DFT results

Within PBE, Pt₄WNb₃Si₄ (Pm, No. 6) is found to have an electronic density of states near the Fermi level (within about 0.4 eV) of 0.563 states/eV per atom. SnTlIn₂Ti₁₂ (P6̄m2, No. 187) (+2.25% axial strain along [0001] at fixed cross-section) was studied in PBE, where its electronic density of states near the Fermi level (within about 0.4 eV) equals 1.224 states/eV per atom. Al₁₂MoTaTi₂ (P4/mmm, No. 123) was studied in WC, where its electronic density of states near the Fermi level (within about 0.4 eV) equals 0.342 states/eV per atom. Within vdW-DF-C09, V₃MoO₈ (Cm, No. 8) is found to have an electronic density of states near the Fermi level (within about 0.4 eV) of 0.415 states/eV per atom. Co₆Ta₇ mu phase (shear strain of +1.5% between the [0001] and [112̄0] directions) was studied in PBEsol, where its electronic density of states near the Fermi level (within about 0.4 eV) equals 1.021 states/eV per atom, its ΔE vs. the undeformed cell equals 0.853 meV atom⁻¹ and its stress in shear equals 1.317 GPa. Within PBE, Sn₅SSe₅Te₄ (P3m1, No. 156) (lattice parameters set to Pt₅SSe₅Te₄ values) (remark: doubtful: the average over energy may be far from the value at the Fermi level itself, and can even change the other way) is found to have an electronic density of states near the Fermi level (within about 0.4 eV) of 0.347 states/eV per atom. Co₈Ge₅Si₃ (R3, No. 146) (shear strain of +4.5% between the [0001] and [11̄00] directions) was studied in SCAN, where its electronic density of states near the Fermi level (within about 0.4 eV) equals 0.437 states/eV per atom. Within LDA, CdMn₅Te (P4/mmm, No. 123) is found to have an electronic density of states near the Fermi level (within about 0.4 eV) of 0.975 states/eV per atom and a largest local spin magnetic moment μ_spin of 2.910 Bohr magnetons. Within PBEsol, Ti5Mo2C3N4 (Imm2) (remark: doubtful: the average over energy may be far from the value at the Fermi level itself, and can even change the other way) is found to have an electronic density of states near the Fermi level (within about 0.4 eV) of 0.409 states/eV per atom. Sn₂Au₂CuAg (Cmcm, No. 63) ((001) plane strained biaxially by +2.4%) was studied in PBE, where its electronic density of states near the Fermi level (within about 0.4 eV) equals 0.363 states/eV per atom and its average in-plane stress (tensile positive) equals 2.047 GPa. Within PBE, GeSnSe₄ (Imma, No. 74) (remark: doubtful) is found to have an electronic density of states near the Fermi level (within about 0.4 eV) of 0.270 states/eV per atom. HfZrVRe3 (P63mc) was studied in LDA, where its electronic density of states near the Fermi level (within about 0.4 eV) equals 0.817 states/eV per atom. Within r²SCAN, SnMn₃N (R3̄m, No. 166) is found to have an electronic density of states near the Fermi level (within about 0.4 eV) of 0.405 states/eV per atom and a largest local spin magnetic moment μ_spin of 2.895 Bohr magnetons. Experimentally, SnMn3N (T1 tetragonal (c/a > 1)) has an ordered moment of 3.5 μB (for Mn, Mn(III) site, approximate, preliminary data, neutron diffraction). WV3O8 (C2/m) was studied in PBEsol, where its electronic density of states near the Fermi level (within about 0.4 eV) equals 0.529 states/eV per atom, its DOS spin polarization near E_F equals 60.69 % and its largest local spin magnetic moment μ_spin equals 1.104 Bohr magnetons. Ti3V3C2N4 (C2/m) (-1.2% biaxial strain in the (001) plane) was studied in PBE, where its electronic density of states near the Fermi level (within about 0.4 eV) equals 0.513 states/eV per atom, its ΔE vs. the undeformed cell equals 5.114 meV atom⁻¹ and its average in-plane stress (tensile positive) equals -7.389 GPa. Ti₂MgO₄ (Fd3̄m, No. 227) was studied in PBEsol, where its electronic density of states near the Fermi level (within about 0.4 eV) equals 0.570 states/eV per atom, its DOS spin polarization near E_F equals 6.70 % and its largest local spin magnetic moment μ_spin equals 0.127 Bohr magnetons. Within revPBE, Pt₃RuZr₄Si₄ (Pm, No. 6) (uniaxial strain ε = +1% along [010]) is found to have an electronic density of states near the Fermi level (within about 0.4 eV) of 0.521 states/eV per atom. Within LDA, WMo7N8 (P3m1) is found to have an electronic density of states near the Fermi level (within about 0.4 eV) of 0.384 states/eV per atom. Co₂MoHfSi₂ (Pmc2₁, No. 26) ((001) plane strained biaxially by +1.5%) was studied in PBEsol, where its electronic density of states near the Fermi level (within about 0.4 eV) equals 0.615 states/eV per atom. Within LDA, Ir₃RhO₈ (Cmmm, No. 65) is found to have an electronic density of states near the Fermi level (within about 0.4 eV) of 0.466 states/eV per atom, a polycrystalline shear modulus in the Voigt-Reuss-Hill approximation of 104.4 GPa, an E_VRH of 281.8 GPa, a Poisson's ratio (Voigt–Reuss–Hill average) of 0.350, an aggregate compressional wave velocity V_P of 6.463 km/s and an aggregate shear-wave velocity V_S of 3.106 km/s. Within LDA, Mo₃TiS₄Se₄ (Pmm2, No. 25) ((010) plane strained biaxially by +1%) (remark: doubtful: the average over energy may be far from the value at the Fermi level itself, and can even change the other way) is found to have an electronic density of states near the Fermi level (within about 0.4 eV) of 0.342 states/eV per atom. Within PBE, VF₃ (vanadium(III) fluoride) (R3̄c, No. 167) (remark: doubtful) is found to have an electronic density of states near the Fermi level (within about 0.4 eV) of 0.646 states/eV per atom and a DOS spin polarization near E_F of 100 %. Within r2SCAN+rVV10, NbZrHf₂O₈ (Pmm2, No. 25) ((001) plane strained biaxially by +2%) (remark: doubtful: the average over energy may be far from the value at the Fermi level itself, and can even change the other way) is found to have an electronic density of states near the Fermi level (within about 0.4 eV) of 0.247 states/eV per atom. Within PBE, RuCo₂O₄ (Imma, No. 74) is found to have an electronic density of states near the Fermi level (within about 0.4 eV) of 0.551 states/eV per atom, a DOS spin polarization near E_F of -13.39 % and a largest local spin magnetic moment μ_spin of 2.149 Bohr magnetons.